When Sn4SbTeSe2 in P2/m is calculated with r2SCAN+rVV10, the selenium 4p density of states at the Fermi energy per eV per selenium atom is 0.35.

We ran r2SCAN meta-GGA on CuFeCrTe4 in P4122 and found that its copper 3d density of states at the Fermi energy per eV per copper atom is 0.17, its iron 3d density of states at the Fermi energy per eV per iron atom is 0.62, its chromium 3d density of states at the Fermi energy per eV per chromium atom is 0.26, its tellurium 5s density of states at the Fermi energy per eV per tellurium atom is 0.019 and its tellurium 5p density of states at the Fermi energy per eV per tellurium atom is 0.43.

We ran r2SCAN meta-GGA on monoclinic Ca₂Zn₂Ga in C2/m, #12 and found that its calcium 3d density of states at the Fermi energy per eV per calcium atom is 0.56, its zinc 3d density of states at the Fermi energy per eV per zinc atom is 0.010, its gallium 4s density of states at the Fermi energy per eV per gallium atom is 0.024 and its gallium 4p density of states at the Fermi energy per eV per gallium atom is 0.70.

We ran r2SCAN meta-GGA on Sc6Ru5Ge in Immm and found that its scandium 3d density of states at the Fermi energy per eV per scandium atom is 0.21, its ruthenium 4d density of states at the Fermi energy per eV per ruthenium atom is 0.24, its germanium 4s density of states at the Fermi energy per eV per germanium atom is 0.042 and its germanium 4p density of states at the Fermi energy per eV per germanium atom is 0.29.

We ran r2SCAN+rVV10 on monoclinic VTcSe₄ in Cm, #8 and found that its vanadium 3d density of states at the Fermi energy per eV per vanadium atom is 0.61, its technetium 4d density of states at the Fermi energy per eV per technetium atom is 0.43 and its selenium 4p density of states at the Fermi energy per eV per selenium atom is 0.24.

When orthorhombic Y₆Fe₂Bi in Immm, #71 is calculated with r2SCAN meta-GGA, the yttrium 4d density of states at the Fermi energy per eV per yttrium atom is 0.61, the iron 3d density of states at the Fermi energy per eV per iron atom is 0.51, the bismuth 6s density of states at the Fermi energy per eV per bismuth atom is 0.022 and the bismuth 6p density of states at the Fermi energy per eV per bismuth atom is 0.10.

We ran r2SCAN meta-GGA on tetragonal Zr₂Au₃ in I4/mmm, #139 and found that its zirconium 4d density of states at the Fermi energy per eV per zirconium atom is 1.15 and its gold 5d density of states at the Fermi energy per eV per gold atom is 0.12.

We ran r2SCAN+rVV10 on monoclinic Ba₂In₂Bi₂Sb in C2/m, #12 and found that its antimony 5p density of states at the Fermi energy per eV per antimony atom is 0.18.

We ran r2SCAN meta-GGA on hexagonal Mg₃Sn in P6₃/mmc, #194 and found that its tin 5s density of states at the Fermi energy per eV per tin atom is 0.042 and its tin 5p density of states at the Fermi energy per eV per tin atom is 0.51.

We ran r2SCAN meta-GGA on tetragonal Ta₄MoFe in P4/mmm, #123 and found that its tantalum 5d density of states at the Fermi energy per eV per tantalum atom is 0.49, its molybdenum 4d density of states at the Fermi energy per eV per molybdenum atom is 0.45 and its iron 3d density of states at the Fermi energy per eV per iron atom is 0.37.

We ran r2SCAN meta-GGA on hexagonal Mg₃IrAg₂In₃ in P6̄2m, #189 and found that its iridium 5d density of states at the Fermi energy per eV per iridium atom is 0.48, its silver 4d density of states at the Fermi energy per eV per silver atom is 0.042, its indium 5s density of states at the Fermi energy per eV per indium atom is 0.10 and its indium 5p density of states at the Fermi energy per eV per indium atom is 0.39.

When CsCl-type TiIr is calculated with r2SCAN meta-GGA, the titanium 3d density of states at the Fermi energy per eV per titanium atom is 1.26 and the iridium 5d density of states at the Fermi energy per eV per iridium atom is 0.50.

When Ba2PtGa in P21/m is calculated with r2SCAN meta-GGA, the barium 5d density of states at the Fermi energy per eV per barium atom is 0.79, the platinum 5d density of states at the Fermi energy per eV per platinum atom is 0.30, the gallium 4s density of states at the Fermi energy per eV per gallium atom is 0.037 and the gallium 4p density of states at the Fermi energy per eV per gallium atom is 1.04.

We ran r2SCAN meta-GGA on TaPt5 in Cmmm and found that its tantalum 5d density of states at the Fermi energy per eV per tantalum atom is 0.49 and its platinum 5d density of states at the Fermi energy per eV per platinum atom is 0.61.

When tetragonal CaY₂Pt₂ in P4/mbm, #127 is calculated with r2SCAN meta-GGA, the calcium 3d density of states at the Fermi energy per eV per calcium atom is 0.57, the yttrium 4d density of states at the Fermi energy per eV per yttrium atom is 0.95 and the platinum 5d density of states at the Fermi energy per eV per platinum atom is 0.16.

When monoclinic Co₄Si₅ in P2₁/m, #11 is calculated with r2SCAN meta-GGA, the cobalt 3d density of states at the Fermi energy per eV per cobalt atom is 0.29 and the silicon 3p density of states at the Fermi energy per eV per silicon atom is 0.085.

When cubic Sc₂PdGa in Fm3̄m, #225 is calculated with r2SCAN meta-GGA, the scandium 3d density of states at the Fermi energy per eV per scandium atom is 0.64, the palladium 4d density of states at the Fermi energy per eV per palladium atom is 0.36, the gallium 4s density of states at the Fermi energy per eV per gallium atom is 0.021 and the gallium 4p density of states at the Fermi energy per eV per gallium atom is 0.58.

We ran r2SCAN+rVV10 on monoclinic Y₄Bi₂PTe in P2/m, #10 and found that its yttrium 4d density of states at the Fermi energy per eV per yttrium atom is 0.42, its bismuth 6s density of states at the Fermi energy per eV per bismuth atom is 0.003, its bismuth 6p density of states at the Fermi energy per eV per bismuth atom is 0.098, its phosphorus 3p density of states at the Fermi energy per eV per phosphorus atom is 0.054, its tellurium 5s density of states at the Fermi energy per eV per tellurium atom is 0.005 and its tellurium 5p density of states at the Fermi energy per eV per tellurium atom is 0.054.

We ran r2SCAN meta-GGA on tetragonal BaCu₂Al₉ in I4₁/amd, #141 and found that its barium 5d density of states at the Fermi energy per eV per barium atom is 0.44, its copper 3d density of states at the Fermi energy per eV per copper atom is 0.095 and its aluminum 3p density of states at the Fermi energy per eV per aluminum atom is 0.24.

When rhombohedral MgSi₂ in R3̄m, #166 is calculated with r2SCAN meta-GGA, the silicon 3p density of states at the Fermi energy per eV per silicon atom is 0.18.

We ran r2SCAN meta-GGA on tetragonal CaRh₂Al₂ in P4/mbm, #127 and found that its calcium 3d density of states at the Fermi energy per eV per calcium atom is 0.11, its rhodium 4d density of states at the Fermi energy per eV per rhodium atom is 0.27 and its aluminum 3p density of states at the Fermi energy per eV per aluminum atom is 0.25.

When hexagonal Ta₄NbS₈ in P6₃/mmc, #194 is calculated with r2SCAN meta-GGA, the tantalum 5d density of states at the Fermi energy per eV per tantalum atom is 0.49, the niobium 4d density of states at the Fermi energy per eV per niobium atom is 0.71 and the sulfur 3p density of states at the Fermi energy per eV per sulfur atom is 0.081.

We ran r2SCAN meta-GGA on monoclinic NiCu₅Zn in Cm, #8 and found that its nickel 3d density of states at the Fermi energy per eV per nickel atom is 0.75, its copper 3d density of states at the Fermi energy per eV per copper atom is 0.11 and its zinc 3d density of states at the Fermi energy per eV per zinc atom is 0.009.

When orthorhombic ZrGa₂ in Imma, #74 is calculated with r2SCAN meta-GGA, the zirconium 4d density of states at the Fermi energy per eV per zirconium atom is 0.32, the gallium 4s density of states at the Fermi energy per eV per gallium atom is 0.005 and the gallium 4p density of states at the Fermi energy per eV per gallium atom is 0.055.